Computed values

At the r²SCAN+rVV10 level, Ba4SbAsCl2 (space group P2/m) shows a hole mass (along b) of 0.51 m_e and a hole mass (along [101]) of 3.1 m_e.

According to r²SCAN+rVV10, TlBiMgBr6 (space group P-31c) has a hole mass (in the ab plane) of 1.2 m_e and a hole mass (along c) of 1.1 m_e.

According to r2SCAN, ErPS (space group Pnma) has a hole mass (along a) of 0.23 m_e, a hole mass (along b) of 0.41 m_e and a hole mass (along c) of 5.9 m_e.

According to r²SCAN+rVV10, calcium ruthenium chloride (CaRuCl<sub>6</sub>) (space group C2/m) has a hole mass (along c) of 2.0 m_e, a hole mass (along b) of 28 m_e and a hole mass (normal to the bc plane) of 38 m_e.

At the r²SCAN+rVV10 level, Si(NH2)2F2 (space group C2/m) shows a hole mass (along b) of 0.44 m_e.

According to r2SCAN, lithium vanadium nitride (Li<sub>5</sub>V<sub>2</sub>N<sub>5</sub>) (space group C2/m) has a hole mass (along b) of 0.53 m_e, a hole mass (normal to the ab plane) of 1.9 m_e and a hole mass (along a) of 9.9 m_e.

At the r²SCAN+rVV10 level, Tl2HgCl2 (space group Cmcm) shows a hole mass (along c) of 0.28 m_e, a hole mass (along b) of 0.32 m_e and a hole mass (along a) of 1.1 m_e.

At the r2SCAN level, Cu<sub>2</sub>C<sub>3</sub>N<sub>3</sub>H<sub>3</sub>I<sub>2</sub> (space group Cmc2<sub>1</sub>) shows a hole mass (along b) of 1.9 m_e, a hole mass (along c) of 2.2 m_e and a hole mass (along a) of 2.5 m_e.

At the r2SCAN level, ErTl2F5 (space group Immm) shows a hole mass (along c) of 1.1 m_e, a hole mass (along a) of 2.5 m_e and a hole mass (along b) of 5.8 m_e.

At the r²SCAN+U level, Zn5Co19O32 (space group R3m) shows a hole mass (in the ab plane) of 19 m_e.

According to r²SCAN+rVV10, palladium bromide (PdBr<sub>2</sub>) (space group C2/c) has a hole mass (along b) of 1.1 m_e, a hole mass (at 2° from the normal to the bc plane) of 2.2 m_e and a hole mass (at 2° from c) of 2.6 m_e.

According to r²SCAN+U, yttrium cobalt palladium oxide (Y<sub>2</sub>CoPdO<sub>6</sub>) (space group P2<sub>1</sub>/c) has a hole mass (at 17° from the normal to the ab plane) of 1.9 m_e, a hole mass (along b) of 3.2 m_e and a hole mass (at 17° from a) of 4.3 m_e.

At the r2SCAN level, barium lead titanium oxide (BaPb<sub>2</sub>Ti<sub>2</sub>O<sub>7</sub>) (space group R32) shows a hole mass (in the ab plane) of 1.5 m_e and a hole mass (along c) of 2.0 m_e.

According to r²SCAN+U, lanthanum manganese iron oxide (La<sub>2</sub>MnFeO<sub>6</sub>) (space group C2/m) has a hole mass (at 3° from the normal to the bc plane) of 0.49 m_e, a hole mass (at 3° from c) of 2.1 m_e and a hole mass (along b) of 2.9 m_e.

At the r2SCAN level, Mg5SnO4(BO3)2 (space group C2/m) shows a hole mass (along a) of 9.8 m_e, a hole mass (normal to the ab plane) of 40 m_e and a hole mass (along b) of 42 m_e.

According to r2SCAN, Ag3TaI2F6 (space group C2/m) has a hole mass (at 2° from the normal to the ab plane) of 0.73 m_e, a hole mass (along b) of 1.1 m_e and a hole mass (at 2° from a) of 2.4 m_e.